## RbCuTiN2 (P-4m2), +1.6% biaxial strain in the (110) plane
PBEsol results
(110) out-of-plane strain: -0.426 %

## Ti2HfSi2 (I4/mmm), +1.2% (110) biaxial strain
PBE results
(110) out-of-plane strain: -0.911 %

## ordered Si0.5Ge0.25Sn0.25 (P-4m2), +1% (110) biaxial strain
r²SCAN results
(110) out-of-plane strain: -0.766 %

## ordered ZnS0.5Se0.5 (P-4m2), -0.75% (110) biaxial strain
PBE results
(110) out-of-plane strain: 0.856 %

## Al2Au2Th (P4/nmm), -1.5% (110) biaxial strain
r²SCAN results
(110) out-of-plane strain: 1.581 %

## YSc2N3 (I4/mmm), -1.5% biaxial strain in the (110) plane
PBEsol results
(110) out-of-plane strain: 0.760 %

## RuNiAl3 (I4mm), -1% biaxial strain in the (110) plane
PBE results
(110) out-of-plane strain: 0.648 %

## ordered Mg0.5Zn0.5O (P-4m2), -1.6% (110) biaxial strain
PBE results
(110) out-of-plane strain: 2.182 %

## CuAu-ordered In0.5Ga0.5Sb, -4.5% (110) biaxial strain
PBE results
(110) out-of-plane strain: 4.261 %

## AlLaCaO4 (I4mm), +2% (110) biaxial strain
PBE results
(110) out-of-plane strain: -1.301 %

## ordered Sn0.5Si0.5O2 (I-4), -0.5% (110) biaxial strain
PBEsol results
(110) out-of-plane strain: 0.372 %

## GaMoAs (I4mm), -0.8% (110) biaxial strain
PBEsol results
(110) out-of-plane strain: 0.301 %

## ZrHfPb2O6 (P4mm), -1.6% (110) biaxial strain
r²SCAN results
(110) out-of-plane strain: 1.063 %

## BaSrHf2O6 (P4/mmm), +3% biaxial strain in the (110) plane
PBEsol results
(110) out-of-plane strain: -1.959 %

## ZrHfSi2O8 (I-4m2), -3% (110) biaxial strain
PBEsol results
(110) out-of-plane strain: 3.611 %